Computed values

Q: What does DFT-r2SCAN give for Hf14Zr2C9 (space group R-3m)?
A: The heat of formation is -0.81 eV/atom.

Task: estimate the DFT-r2SCAN result for ScTaO4 (scandium tantalate) (space group I-4m2).
Answer: optical permittivity ε_opt 4.36, lowest Γ-point optical vibrational wavenumber 104 cm-1, frequency of the highest optical mode at the Γ point (LO–TO splitting included) 828 cm-1 and mean polar phonon frequency 131 cm-1

Q: What does DFT-r2SCAN give for Rh2As (space group Fm-3m)?
A: The current spin polarization P (majority minus minority) is 0.00 %, the minimum directional plasma frequency is 6.34 eV, the plasma frequency maximized over polarization directions is 6.34 eV, the ρλ figure of merit is 10.3 10⁻¹⁶ Ω m², the ρλ figure of merit along the optimum axis is 10.3 10⁻¹⁶ Ω m² and the ρ0λ along the worst transport axis is 10.3 10⁻¹⁶ Ω m².

Q: What does r2SCAN+rVV10, for the best-conducting or the mean polarisation give for In2TaW3O12 (space group Pn-3m) (remark: above a zero of ε1 at 1.74 eV that is too damped to count)?
A: The lowest plasmon energy ħω_p (highest-conductivity or averaged polarization) is 6.91 eV.

Task: estimate the DFT-r2SCAN result for CdZnSbAs (space group P212121).
Answer: heat of formation -0.12 eV/atom

Task: estimate the DFT-r2SCAN result for the Lu3B5O12(001) surface (space group Pmna).
Answer: ionization energy 5.96 eV

Task: estimate the DFT-r2SCAN result for Sc5Si2S3 (space group Pmmn).
Answer: density 3.51 g cm⁻³, energy above the convex hull of competing phases 15 meV atom⁻¹, cohesive energy Ec 5.45 eV/atom and electronic density of states at the Fermi level N(EF) 0.48 per eV per atom

Q: What does DFT-r2SCAN give for Sc2B2Se (space group P-6m2)?
A: The shear elastic modulus is 120 GPa and the E is 280 GPa.

Task: estimate the DFT-r2SCAN result for the (100) surface of AuGa2 (space group Fm-3m).
Answer: surface formation energy 0.86 J/m²

Q: What does DFT-r2SCAN give for monoclinic lanthanum niobate?
A: The calculated Kane energy parameter of the lowest vertical band-to-band transition is 0.94 eV.

Task: estimate the DFT-r2SCAN result for Tm3As2S3 (space group I4/mmm).
Answer: density 7.50 g cm⁻³, energy above the convex hull of competing phases 48 meV atom⁻¹ and electronic density of states at the Fermi level N(EF) 0.15 per eV per atom

Task: estimate the DFT-r2SCAN result for LiVF6 (space group R-3).
Answer: high-frequency dielectric constant ε∞ (r2SCAN) 2.51

Q: What does DFT-PBEsol give for Ti2Nb2W3Si4N13 (space group P3m1) (wavelength: 555, thickness: 200)?
A: The a* is 5, the CIE b* is -10, the chroma is 11, the flat-surface absorptance averaged over the solar spectrum is 53 %, the luminous transmittance in daylight (200 nm film) is 2 % and the photon-energy span of the hyperbolic band is 0.51 eV.

Q: What does DFT-r2SCAN give for fluorite-type praseodymium dihydride?
A: The electrical resistivity due to phonon scattering at 300 K in the direction of highest conductivity, calculated with r²SCAN is 21.99 μΩ cm.

Task: estimate the DFT-r2SCAN result for the K2GeH2(02-1) surface (space group P-1).
Answer: surface formation energy 0.20 J/m²

Q: What does r2SCAN+U with independent particles and r2SCAN+U's gap, at long wavelengths give for LaTi7O12 (space group P1) (gap: own, wavelength: 589, thickness: 30)?
A: The index of refraction n(λ → ∞) at the independent-particle level is 2.82 and the IPA birefringence Δn(0) in the static limit is 0.255.